Simulation summary

Crystal & System & Theory & Remark & Result \\
\hline
substitutional Al on the Ga site plus added F near the a-SiO$_{2}$/a-InGaZnO$_{4}$ heterointerface (interface model 2) & 2.3 angstroms inside the InGaZnO$_{4}$ (amorphous) from interface 1 & TASK & one site in one model; the glass itself may hold the carrier; includes a wider rearrangement of the stack; its depth differs with its charge; the same calculation in HSE06 missed its lab check & (+2/+1) charge transition level above the a-InGaZnO$_{4}$ VBM 0.21 eV \\
N on O's site with added F near the interface of amorphous Al2O3 on amorphous InGaZnO4 & 0.2 Å into the amorphous InGaZnO4 from interface 1 & r2SCAN & one site in one model; a metastable level in HSE06; the glass itself may hold the carrier; includes a wider rearrangement of the stack; its depth differs with its charge; the same calculation in HSE06 missed its lab check & (+3/+2) charge transition level above the a-InGaZnO$_{4}$ VBM 1.38 eV \\